Relaxed structures from a DFT study of these cases:
- an S vacancy with added 2 F near the interface of amorphous Al2O3 on monolayer MoS2
- an S vacancy near the interface of amorphous Al2O3 on monolayer MoS2

They can include metastable forms and reference structures, such as a clean host or a free molecule. Learned potentials proposed many of the starting structures, and made any amorphous part.

A periodic cell (Al60F2H8Mo16O94S31, charge -1, net moment 1 μB), relaxed in r2SCAN+rVV10:
211
Lattice="12.6898 0 0 0 10.9897 0 0 0 19.6064" pbc="T T T"
S 5.126 4.445 1.438
S 6.749 7.26 1.443
S 6.695 1.73 1.504
S 3.529 1.752 1.518
S 9.87 1.752 1.522
S 1.918 4.528 1.529
S 8.292 4.491 1.501
S 11.466 4.502 1.519
S 0.364 7.241 1.49
S 3.546 7.239 1.49
S 9.879 7.258 1.5
S 1.978 9.998 1.521
S 5.079 9.988 1.511
S 8.279 9.993 1.51
S 11.436 10.001 1.528
S 0.328 1.779 1.593
Mo 5.18 6.287 2.924
Mo 6.693 3.571 3.049
Mo 8.289 6.335 3.044
Mo 1.943 0.844 3.079
Mo 5.108 0.824 3.073
Mo 8.275 0.83 3.068
Mo 11.447 0.833 3.095
Mo 0.353 3.619 3.117
Mo 3.529 3.603 3.058
Mo 9.873 3.595 3.072
Mo 11.46 6.344 3.059
Mo 1.946 6.365 3.052
Mo 0.358 9.079 3.052
Mo 3.514 9.059 3.067
Mo 6.681 9.072 3.055
Mo 9.864 9.079 3.077
F 3.294 7.372 4.351
S 3.534 1.765 4.62
S 6.689 1.752 4.629
S 9.857 1.762 4.624
S 8.271 4.505 4.613
S 11.442 4.541 4.632
S 1.977 4.558 4.635
S 5.105 4.552 4.585
S 6.643 7.23 4.586
S 9.864 7.246 4.62
S 0.368 7.255 4.614
S 1.937 9.984 4.601
S 5.092 9.961 4.622
S 8.263 9.985 4.629
S 11.463 9.981 4.636
S 0.356 1.762 4.655
F 3.393 8.769 6.728
H 8.233 7.032 6.793
H 2.877 10.938 6.881
H 8.925 1.467 6.992
O 11.427 3.307 7.253
H 3.3 2.186 7.431
O 2.317 2.443 7.492
O 2.291 10.779 7.626
O 11.544 6.344 7.702
O 8.466 6.853 7.715
O 0.555 8.629 7.693
O 10.486 9.024 7.711
O 9.446 1.394 7.794
O 4.851 1.997 7.778
O 12.374 0.502 7.863
Al 11.189 1.827 8.039
O 6.679 4.512 7.969
Al 2.286 8.978 8.031
O 5.499 9.984 8.007
O 3.864 4.696 8.098
O 0.979 5.094 8.051
Al 11.936 4.657 8.155
Al 10.188 7.408 8.192
Al 11.956 9.742 8.217
Al 0.65 6.883 8.285
Al 1.36 1.165 8.407
Al 5.297 3.576 8.411
O 2.482 7.194 8.387
Al 2.214 3.932 8.507
O 5.616 7.077 8.536
Al 5.558 0.608 8.582
Al 7.104 6.016 8.621
Al 3.955 6.344 8.726
O 7.048 1.259 9.219
Al 5.744 8.751 9.163
O 0.614 2.632 9.341
Al 8.799 1.488 9.501
O 10.756 1.885 9.79
O 2.297 0.891 9.924
O 11.558 4.595 9.899
O 10.061 7.077 9.895
O 2.084 9.342 9.887
O 0.1 7.166 9.97
O 12.057 9.875 10.02
O 5.383 3.436 10.226
O 2.777 3.692 10.176
O 9.402 10.961 10.219
O 4.965 0.368 10.315
O 7.559 6.161 10.333
O 6.967 9.21 10.345
O 3.854 6.153 10.516
O 4.508 8.768 10.511
Al 3.305 10.552 10.506
O 8.2 2.669 10.711
Al 11.906 2.982 10.732
Al 11.468 6.192 10.73
Al 11.141 0.2 10.836
Al 1.836 2.353 10.79
Al 0.555 8.693 10.807
Al 6.403 2.003 10.861
Al 4.084 4.452 11.142
Al 8.278 10.05 11.149
Al 8.933 7.109 11.33
O 12.508 1.183 11.463
Al 3.447 7.626 11.466
Al 5.679 10.031 11.582
Al 6.835 5.617 11.828
O 7.115 0.245 11.932
O 0.641 3.293 11.89
O 9.251 8.782 11.874
O 1.767 7.891 12
O 10.68 3.414 12.139
O 10.191 6.092 12.089
Al 8.93 3.192 12.176
O 3.832 10.275 12.236
O 12.553 5.699 12.284
O 12.096 8.437 12.346
O 2.601 1.734 12.38
O 5.322 4.99 12.393
O 5.942 2.317 12.616
O 10.599 10.816 12.565
O 2.917 4.432 12.653
O 7.732 4.352 12.73
O 7.737 6.828 12.763
Al 0.707 1.66 12.96
Al 1.058 4.507 13.14
Al 10.992 4.899 13.131
Al 0.5 7.184 13.118
O 4.059 7.259 13.148
O 6.19 9.131 13.055
Al 10.605 9.11 13.086
O 8.829 1.84 13.27
Al 3.086 0.061 13.59
Al 7.104 1.284 13.62
O 1.325 0.091 13.747
Al 10.331 1.087 13.737
Al 3.178 2.819 13.742
Al 6.077 3.834 13.764
Al 3.518 5.699 13.908
Al 4.872 8.567 14.031
Al 8.135 5.736 14.11
O 1.636 5.987 14.099
O 11.987 1.619 14.164
O 1.46 2.973 14.272
O 9.656 4.783 14.343
O 12.209 4.427 14.394
O 9.475 8.656 14.503
O 3.772 1.338 14.627
O 4.338 3.954 14.568
O 12.117 7.186 14.688
Al 7.509 9.172 14.739
O 6.59 5.274 14.82
O 3.615 9.66 14.752
O 6.983 10.928 14.785
O 6.869 2.627 14.86
O 11.695 9.794 14.922
Al 0.24 0.023 15.104
O 9.793 0.482 15.261
O 5.997 8.329 15.381
Al 12.592 2.895 15.458
Al 0.009 5.695 15.735
O 3.78 6.079 15.66
O 8.47 6.587 15.733
Al 10.106 7.191 15.8
Al 12.546 8.426 15.981
Al 9.885 4.394 16.089
Al 10.042 9.851 16.056
O 1.145 9.677 16.173
O 0.509 1.337 16.3
O 10.801 2.881 16.309
Al 2.897 9.636 16.346
Al 4.112 1.467 16.357
Al 4.302 4.489 16.397
O 8.254 9.647 16.435
O 10.978 5.735 16.451
Al 7.084 0.059 16.637
Al 6.989 2.795 16.623
O 0.635 4.19 16.596
Al 7.061 5.539 16.585
O 0.981 7.033 16.649
Al 9.851 1.448 16.726
O 3.329 2.989 16.78
O 8.309 4.17 16.828
O 10.915 8.401 16.798
O 5.746 1.342 16.896
Al 2.709 6.721 16.932
O 5.861 4.139 17.059
Al 5.554 8.147 17.074
O 3.041 0.237 17.169
O 8.158 1.479 17.17
O 3.643 8.259 17.196
O 10.572 0.043 17.53
Al 2.002 3.816 17.598
O 6.281 6.725 17.61
O 5.955 9.829 17.645
Al 1.412 0.815 17.69
O 2.96 5.246 17.859
H 11.358 10.912 18.094
H 5.357 10.288 18.244
O 1.572 2.392 18.595
O 0.394 10.864 18.718
H 0.574 9.952 18.95
H 0.998 2.397 19.385

A periodic cell (Al60F2H8Mo16O94S31), relaxed in r2SCAN+rVV10:
211
Lattice="12.6898 0 0 0 10.9897 0 0 0 19.6064" pbc="T T T"
S 0.365 7.1 1.426
S 3.55 7.115 1.39
S 6.717 7.095 1.447
S 3.548 1.64 1.484
S 6.713 1.627 1.485
S 9.887 1.62 1.499
S 1.925 4.373 1.483
S 5.147 4.381 1.45
S 8.305 4.36 1.482
S 11.479 4.36 1.49
S 9.882 7.121 1.471
S 1.994 9.887 1.46
S 5.115 9.883 1.455
S 8.298 9.866 1.476
S 11.451 9.872 1.487
S 0.346 1.646 1.566
Mo 1.97 0.716 3.047
Mo 5.125 0.711 3.042
Mo 8.29 0.704 3.046
Mo 3.548 3.491 3.028
Mo 6.708 3.462 3.042
Mo 1.963 6.217 2.961
Mo 5.12 6.206 2.979
Mo 8.296 6.199 3.028
Mo 11.48 6.208 3.021
Mo 0.384 8.939 2.992
Mo 3.551 8.932 2.972
Mo 6.696 8.934 3.013
Mo 9.883 8.947 3.043
Mo 11.468 0.698 3.067
Mo 0.372 3.483 3.091
Mo 9.89 3.46 3.051
F 3.511 7.13 4.142
S 1.981 9.813 4.536
S 0.379 1.625 4.628
S 3.551 1.649 4.593
S 6.704 1.627 4.606
S 9.878 1.621 4.608
S 5.12 4.423 4.58
S 8.295 4.376 4.605
S 11.464 4.409 4.605
S 1.989 4.452 4.593
S 0.416 7.12 4.555
S 6.677 7.105 4.564
S 9.891 7.116 4.586
S 5.098 9.827 4.571
S 8.277 9.848 4.595
S 11.497 9.836 4.595
F 4.404 6.784 6.331
H 1.835 10.591 6.632
H 8.386 6.957 6.766
H 9.124 2.228 7.161
H 3.224 2.349 7.329
O 11.42 3.54 7.314
O 2.256 2.668 7.372
O 2.292 10.917 7.417
O 10.574 9.152 7.622
O 11.695 6.598 7.671
O 8.584 6.868 7.708
O 12.367 0.649 7.811
O 4.752 2.038 7.766
O 9.505 1.716 7.881
O 0.773 8.925 7.851
O 6.693 4.569 7.973
O 3.925 4.769 8.043
O 1.119 5.36 8.037
Al 4.129 6.529 7.989
Al 12.053 4.917 8.115
Al 1.359 1.325 8.225
Al 11.334 2.077 8.226
Al 10.277 7.558 8.181
Al 12.012 9.885 8.218
Al 0.857 7.171 8.313
O 2.751 7.606 8.287
Al 5.301 3.613 8.396
Al 2.304 4.134 8.458
Al 2.57 9.401 8.472
O 4.551 9.895 8.46
Al 7.172 6.078 8.613
O 5.727 7.175 8.574
Al 5.197 0.615 8.7
O 6.867 1.098 9.12
O 0.435 2.718 9.215
Al 8.588 1.434 9.406
Al 5.515 8.702 9.422
O 2.376 1.12 9.657
O 11.607 4.857 9.85
O 10.138 7.241 9.889
O 10.859 1.947 9.976
O 0.275 7.339 10.002
O 12.028 9.913 10.001
O 9.382 0.041 10.149
O 2.63 3.764 10.137
O 5.286 3.427 10.186
O 2.187 9.68 10.235
O 7.647 6.175 10.316
O 6.891 9.366 10.255
O 4.883 0.59 10.499
O 3.704 6.182 10.531
Al 1.619 2.399 10.637
O 8.041 2.596 10.648
Al 11.782 3.304 10.691
Al 11.228 0.293 10.82
Al 11.566 6.437 10.751
Al 6.215 1.964 10.856
Al 0.614 8.88 10.909
Al 3.159 0.17 10.955
O 4.666 8.608 10.951
Al 3.997 4.54 11.063
Al 8.242 10.118 11.074
Al 8.952 7.15 11.302
O 0.164 0.904 11.409
Al 3.437 7.522 11.598
O 0.502 3.253 11.835
Al 6.838 5.63 11.782
O 9.172 8.841 11.825
Al 5.659 9.964 11.774
O 7.092 0.186 12.016
O 10.57 3.578 12.038
O 2.613 1.685 12.139
Al 8.858 3.153 12.075
O 10.268 6.271 12.105
O 1.787 7.979 12.153
O 5.335 4.968 12.31
O 12.597 5.73 12.252
O 12.067 8.442 12.311
O 3.959 10.415 12.445
O 10.639 10.839 12.508
O 5.9 2.298 12.629
O 2.882 4.392 12.645
O 7.728 4.345 12.698
O 7.751 6.818 12.735
Al 0.779 1.55 12.913
Al 10.544 9.111 12.986
Al 1.027 4.454 13.085
Al 10.97 4.981 13.097
Al 0.492 7.206 13.131
O 8.851 1.836 13.219
O 6.242 9.042 13.219
O 4.022 7.147 13.335
Al 7.108 1.269 13.62
Al 3.225 2.735 13.601
Al 10.341 1.065 13.716
Al 6.104 3.84 13.683
O 1.441 0.05 13.82
Al 3.178 10.848 13.892
Al 3.406 5.612 14.011
O 12.025 1.562 14.096
O 1.493 2.874 14.14
Al 8.123 5.758 14.104
O 1.573 5.899 14.16
Al 4.928 8.402 14.172
O 12.203 4.376 14.308
O 9.665 4.851 14.319
O 4.36 3.902 14.488
O 9.507 8.673 14.467
O 3.761 1.328 14.672
O 12.124 7.193 14.672
O 6.898 2.644 14.832
O 6.575 5.278 14.828
Al 7.5 9.165 14.758
O 6.976 10.934 14.817
O 3.679 9.512 14.952
O 11.752 9.792 14.971
Al 0.278 0.014 15.117
O 9.805 0.459 15.232
Al 12.627 2.869 15.38
O 6.046 8.255 15.515
Al 0.101 5.681 15.651
O 8.491 6.609 15.723
O 3.664 5.88 15.835
Al 10.164 7.159 15.751
Al 9.951 4.384 16.036
Al 12.568 8.418 16.003
Al 10.068 9.823 16.027
O 10.839 2.853 16.235
Al 4.481 4.357 16.235
O 0.537 1.34 16.274
O 1.169 9.688 16.298
Al 4.123 1.473 16.413
O 11.051 5.707 16.403
O 8.28 9.644 16.435
O 0.715 4.154 16.478
Al 2.917 9.553 16.533
Al 7.063 2.788 16.594
Al 7.139 5.549 16.603
O 1.005 7.049 16.624
Al 7.109 0.05 16.65
Al 9.884 1.435 16.686
O 3.407 3.052 16.841
O 8.381 4.167 16.793
O 10.922 8.372 16.791
O 5.773 1.345 16.903
O 5.952 4.123 17.076
Al 2.67 6.641 17.127
O 3.067 0.231 17.226
O 8.197 1.474 17.159
Al 5.611 8.106 17.204
O 3.677 8.167 17.354
O 10.596 0.043 17.511
Al 2.008 3.854 17.612
Al 1.402 0.794 17.676
O 6.375 6.686 17.71
O 5.992 9.82 17.71
H 11.366 10.94 18.094
O 2.616 5.329 18.248
H 5.398 10.3 18.297
O 1.562 2.381 18.56
H 0.449 9.909 18.731
O 0.424 10.867 18.78
H 0.968 2.409 19.329

A periodic cell (Al60F2H8Mo16O94S31, charge +1, net moment 1 μB), relaxed in r2SCAN+rVV10:
211
Lattice="12.6898 0 0 0 10.9897 0 0 0 19.6064" pbc="T T T"
S 3.337 1.846 1.472
S 0.093 1.867 1.52
S 6.51 1.854 1.464
S 9.653 1.856 1.48
S 1.696 4.607 1.498
S 4.923 4.616 1.47
S 8.079 4.634 1.484
S 11.235 4.632 1.485
S 0.178 7.335 1.529
S 9.649 7.352 1.519
S 8.051 10.068 1.521
S 11.232 10.072 1.515
S 6.451 7.34 1.555
S 1.798 10.067 1.635
S 4.857 10.065 1.626
S 3.321 7.446 1.731
Mo 8.076 0.939 3.041
Mo 1.705 1 3.043
Mo 3.319 3.68 3.02
Mo 6.511 3.678 3.031
Mo 9.658 3.701 3.037
Mo 11.224 0.93 3.051
Mo 4.939 0.985 3.054
Mo 0.104 3.694 3.062
Mo 1.727 6.345 3.091
Mo 4.906 6.338 3.098
Mo 8.058 6.439 3.08
Mo 11.257 6.444 3.067
Mo 0.115 9.185 3.092
Mo 6.496 9.185 3.128
Mo 9.652 9.177 3.078
Mo 3.32 9.281 3.357
F 3.319 6.661 4.385
S 0.1 1.884 4.613
S 3.327 1.882 4.584
S 6.53 1.883 4.606
S 9.652 1.87 4.591
S 1.705 4.527 4.616
S 4.931 4.512 4.61
S 8.08 4.592 4.61
S 11.221 4.62 4.608
S 0.179 7.336 4.635
S 9.666 7.348 4.625
S 8.099 10.118 4.645
S 11.214 10.104 4.635
S 1.564 10.264 4.611
S 6.449 7.326 4.663
S 5.038 10.27 4.68
F 3.273 8.613 5.27
H 2.077 10.556 6.591
H 8.448 6.903 6.777
H 9.223 2.044 7.11
H 3.324 2.281 7.312
O 2.347 2.586 7.344
O 11.496 3.478 7.294
O 2.424 10.846 7.449
O 10.659 9.108 7.647
O 11.738 6.546 7.674
O 8.615 6.837 7.727
O 12.473 0.592 7.804
O 4.813 1.977 7.761
O 0.867 8.852 7.839
O 9.604 1.628 7.89
O 6.735 4.5 8
O 1.165 5.298 8.048
O 3.946 4.728 8.107
Al 12.095 4.862 8.104
Al 1.467 1.246 8.209
Al 11.427 2.017 8.209
Al 10.326 7.511 8.195
Al 12.12 9.833 8.207
Al 0.892 7.104 8.298
O 2.826 7.509 8.332
Al 5.342 3.545 8.403
O 4.661 9.825 8.442
Al 2.285 4.006 8.467
Al 2.657 9.314 8.454
Al 7.219 6.012 8.621
O 5.717 7.073 8.598
Al 5.262 0.551 8.689
Al 4.059 6.354 8.773
O 6.932 1.022 9.11
O 0.572 2.696 9.17
Al 8.647 1.362 9.391
Al 5.638 8.665 9.391
O 2.459 1.058 9.662
O 11.654 4.804 9.841
O 10.196 7.204 9.902
O 10.989 1.892 9.966
O 0.335 7.276 9.994
O 12.125 9.867 9.995
O 5.337 3.329 10.196
O 2.692 3.708 10.159
O 2.273 9.602 10.225
O 9.465 10.987 10.165
O 7.7 6.133 10.323
O 7.002 9.287 10.261
O 4.959 0.496 10.5
O 3.799 6.101 10.53
Al 1.68 2.322 10.64
O 8.11 2.522 10.642
Al 11.832 3.275 10.704
Al 11.304 0.24 10.815
Al 11.623 6.383 10.754
Al 6.294 1.868 10.869
O 4.761 8.506 10.913
Al 0.692 8.807 10.903
Al 3.23 0.096 10.953
Al 4.074 4.39 11.114
Al 8.338 10.062 11.101
Al 9.022 7.115 11.328
O 0.271 0.847 11.388
Al 3.528 7.493 11.648
O 0.56 3.182 11.831
Al 6.923 5.567 11.795
Al 5.733 9.89 11.772
O 9.269 8.799 11.87
O 7.152 0.128 12.01
O 10.625 3.519 12.043
O 2.695 1.619 12.146
Al 8.915 3.084 12.075
O 10.335 6.209 12.105
O 1.867 7.885 12.136
O 12.664 5.658 12.243
O 5.403 4.911 12.294
O 12.157 8.382 12.309
O 4.011 10.305 12.434
O 10.737 10.795 12.505
O 5.96 2.233 12.635
O 2.955 4.331 12.644
O 7.79 4.276 12.703
O 7.823 6.759 12.749
Al 0.855 1.482 12.922
Al 10.662 9.075 13.048
Al 1.086 4.384 13.091
Al 11.026 4.923 13.107
Al 0.563 7.128 13.129
O 8.909 1.766 13.217
O 6.299 8.973 13.221
O 4.104 7.074 13.338
Al 7.17 1.203 13.636
Al 3.295 2.658 13.62
Al 10.407 1.012 13.715
Al 6.172 3.774 13.698
O 1.506 10.97 13.812
Al 3.245 10.773 13.887
Al 3.469 5.543 14.033
O 12.093 1.504 14.085
O 1.561 2.811 14.137
Al 8.184 5.702 14.124
O 1.644 5.831 14.15
Al 4.999 8.338 14.195
O 12.265 4.31 14.306
O 9.723 4.793 14.327
O 4.42 3.839 14.495
O 9.562 8.603 14.492
O 3.829 1.248 14.675
O 12.195 7.116 14.661
O 6.96 2.576 14.84
O 6.633 5.214 14.829
Al 7.574 9.097 14.777
O 7.04 10.863 14.824
O 11.807 9.706 14.902
O 3.733 9.438 14.953
Al 0.335 10.922 15.107
O 9.871 0.391 15.226
Al 12.679 2.799 15.385
O 6.113 8.197 15.533
Al 0.152 5.612 15.659
O 8.538 6.544 15.745
O 3.725 5.816 15.841
Al 10.205 7.1 15.777
Al 10.004 4.32 16.046
Al 12.63 8.339 15.988
Al 10.121 9.761 16.039
O 10.894 2.788 16.228
O 0.586 1.262 16.266
Al 4.527 4.287 16.256
O 1.213 9.617 16.274
Al 4.174 1.396 16.425
O 11.104 5.648 16.407
O 0.769 4.085 16.476
Al 2.961 9.484 16.534
O 8.339 9.582 16.454
Al 7.119 2.718 16.604
Al 7.187 5.478 16.619
O 1.065 6.975 16.622
Al 9.941 1.369 16.685
Al 7.162 10.971 16.666
O 3.452 2.975 16.842
O 8.434 4.099 16.799
O 10.995 8.319 16.784
O 5.827 1.274 16.908
O 6.005 4.051 17.08
Al 2.729 6.575 17.137
O 3.104 0.161 17.23
O 8.255 1.404 17.16
Al 5.666 8.042 17.225
O 3.728 8.103 17.356
O 10.668 10.966 17.494
Al 2.057 3.785 17.617
Al 1.44 0.733 17.685
O 6.419 6.614 17.719
O 6.047 9.754 17.733
H 11.428 10.865 18.093
O 2.687 5.252 18.246
H 5.455 10.233 18.323
O 1.581 2.324 18.56
H 0.505 9.857 18.812
O 0.451 10.814 18.784
H 0.947 2.368 19.299

A periodic cell (Al60F2H8Mo16O94S31, charge +1, net moment 1 μB), relaxed in r2SCAN+rVV10:
211
Lattice="12.6898 0 0 0 10.9897 0 0 0 19.6064" pbc="T T T"
S 8.124 4.47 1.448
S 6.551 7.221 1.448
S 9.732 7.238 1.422
S 8.16 9.995 1.431
S 9.742 1.725 1.454
S 3.385 1.764 1.542
S 6.551 1.775 1.468
S 4.942 4.525 1.537
S 11.334 4.453 1.465
S 4.968 10.008 1.483
S 11.34 9.958 1.482
S 0.222 1.707 1.565
S 0.268 7.183 1.58
S 1.873 9.938 1.567
S 1.781 4.519 1.651
S 3.308 7.175 1.73
Mo 8.144 0.831 3.004
Mo 11.304 0.793 3.044
Mo 6.547 3.594 3.05
Mo 9.721 3.563 3.005
Mo 8.16 6.316 2.985
Mo 11.262 6.302 3.009
Mo 6.593 9.08 3.001
Mo 9.73 9.065 3.005
Mo 1.821 0.788 3.095
Mo 5.006 0.852 3.052
Mo 0.174 3.52 3.107
Mo 3.382 3.564 3.139
Mo 5.064 6.357 3.083
Mo 0.194 9.044 3.08
Mo 3.499 9.093 3.104
Mo 1.699 6.265 3.336
F 4.036 7.569 4.395
S 0.185 1.672 4.638
S 3.424 1.701 4.639
S 9.713 1.741 4.567
S 6.593 1.763 4.596
S 4.989 4.534 4.649
S 8.157 4.498 4.571
S 11.251 4.486 4.588
S 9.7 7.238 4.554
S 6.671 7.259 4.58
S 12.663 7.255 4.635
S 1.83 9.902 4.609
S 5.074 10.043 4.609
S 8.162 9.993 4.564
S 11.28 9.972 4.604
S 1.72 4.303 4.701
F 2.288 6.677 5.213
H 1.979 10.581 6.61
H 8.425 6.933 6.776
H 9.183 2.105 7.124
H 3.305 2.312 7.326
O 11.475 3.51 7.303
O 2.326 2.619 7.35
O 2.371 10.881 7.443
O 10.631 9.136 7.646
O 11.714 6.574 7.678
O 8.592 6.872 7.726
O 12.437 0.626 7.819
O 4.788 2.02 7.769
O 0.835 8.889 7.847
O 9.567 1.672 7.893
O 6.716 4.542 8.006
O 3.928 4.769 8.112
Al 12.077 4.893 8.114
O 1.144 5.332 8.065
Al 1.432 1.289 8.218
Al 11.389 2.049 8.214
Al 10.303 7.54 8.198
Al 12.085 9.865 8.218
Al 0.871 7.137 8.294
O 2.806 7.562 8.337
Al 5.322 3.587 8.409
O 4.622 9.873 8.446
Al 2.271 4.045 8.469
Al 2.616 9.363 8.479
Al 7.194 6.055 8.625
O 5.692 7.119 8.597
Al 5.234 0.596 8.701
Al 4.033 6.397 8.773
O 6.904 1.065 9.12
O 0.547 2.73 9.181
Al 8.62 1.403 9.4
Al 5.604 8.709 9.393
O 2.437 1.094 9.664
O 11.63 4.837 9.849
O 10.172 7.235 9.905
O 10.958 1.929 9.971
O 0.311 7.312 9.995
O 12.092 9.899 10.004
O 9.437 0.034 10.166
O 5.316 3.369 10.202
O 2.673 3.744 10.162
O 2.238 9.647 10.242
O 7.673 6.176 10.327
O 6.969 9.332 10.261
O 4.933 0.535 10.511
O 3.775 6.141 10.531
Al 1.659 2.361 10.646
O 8.086 2.563 10.65
Al 11.812 3.306 10.71
Al 11.28 0.277 10.822
Al 11.601 6.416 10.757
Al 6.271 1.909 10.877
O 4.729 8.549 10.915
Al 0.66 8.842 10.911
Al 3.202 0.139 10.965
Al 4.052 4.43 11.118
Al 8.309 10.101 11.101
Al 8.999 7.151 11.33
O 0.244 0.886 11.394
Al 3.501 7.53 11.653
O 0.541 3.222 11.837
Al 6.9 5.606 11.8
Al 5.705 9.933 11.774
O 9.241 8.836 11.867
O 7.127 0.17 12.012
O 2.673 1.658 12.149
Al 8.894 3.123 12.083
O 10.605 3.553 12.051
O 10.311 6.244 12.11
O 1.84 7.919 12.142
O 12.64 5.696 12.25
O 5.38 4.951 12.298
O 12.13 8.419 12.317
O 3.985 10.344 12.442
O 10.71 10.832 12.51
O 5.934 2.273 12.643
O 2.933 4.372 12.649
O 7.768 4.315 12.708
O 7.801 6.797 12.753
Al 0.83 1.522 12.926
Al 10.631 9.112 13.046
Al 1.064 4.422 13.097
Al 11.004 4.959 13.112
Al 0.536 7.165 13.137
O 8.886 1.805 13.223
O 6.276 9.014 13.219
O 4.08 7.114 13.342
Al 7.147 1.243 13.641
Al 3.273 2.698 13.625
Al 10.384 1.05 13.723
Al 6.149 3.814 13.704
O 1.484 0.02 13.817
Al 3.222 10.812 13.896
Al 3.445 5.583 14.04
O 12.071 1.542 14.093
O 1.54 2.85 14.142
Al 8.164 5.74 14.128
O 1.62 5.87 14.157
Al 4.978 8.379 14.195
O 12.243 4.348 14.313
O 9.702 4.829 14.333
O 4.397 3.881 14.501
O 9.538 8.644 14.492
O 3.807 1.289 14.681
O 12.168 7.154 14.67
O 6.938 2.616 14.845
O 6.613 5.254 14.833
Al 7.555 9.135 14.78
O 7.018 10.901 14.827
O 11.784 9.748 14.917
O 3.716 9.478 14.96
Al 0.317 10.96 15.117
O 9.848 0.43 15.233
Al 12.659 2.838 15.391
O 6.094 8.232 15.531
Al 0.13 5.649 15.669
O 8.519 6.583 15.747
O 3.701 5.856 15.85
Al 10.188 7.136 15.78
Al 12.608 8.378 15.995
Al 10.101 9.8 16.044
Al 9.983 4.356 16.052
O 10.873 2.825 16.236
O 0.571 1.304 16.272
Al 4.504 4.327 16.263
O 1.197 9.651 16.272
Al 4.154 1.438 16.43
O 11.082 5.683 16.415
O 0.748 4.122 16.485
Al 2.943 9.523 16.54
O 8.318 9.621 16.456
Al 7.098 2.758 16.61
Al 7.167 5.518 16.621
O 1.041 7.013 16.629
Al 7.142 0.021 16.668
Al 9.92 1.406 16.693
O 3.43 3.015 16.849
O 8.413 4.138 16.804
O 10.972 8.355 16.79
O 5.807 1.315 16.912
O 5.984 4.092 17.084
Al 2.704 6.613 17.147
O 3.086 0.2 17.235
O 8.234 1.443 17.166
Al 5.644 8.08 17.221
O 3.708 8.142 17.363
O 10.644 0.012 17.503
Al 2.035 3.826 17.629
Al 1.426 0.78 17.692
O 6.402 6.656 17.721
O 6.024 9.793 17.727
H 11.415 10.901 18.089
O 2.658 5.294 18.259
H 5.435 10.27 18.321
O 1.572 2.365 18.578
H 0.504 9.894 18.807
O 0.43 10.849 18.77
H 0.97 2.395 19.341
